LC-ωPBE-D3(BJ)/SMD//B3LYP-D4 predicts that the wet-etch step in which aqueous F⁻ breaks the Si-Cl bond of Si(SiH3)3-Cl (a model cluster for silicon previously etched with a halogen) (4 extra explicit H2O, [etchant] = 1 M, associative pathway) (remark: this method missed its lab check; no saddle was found, so a constrained structure stands in for it) has a Gibbs energy of the second transition state relative to the separated reactants (Si-Cl breaks, 25 °C) of -14.6 kJ/mol.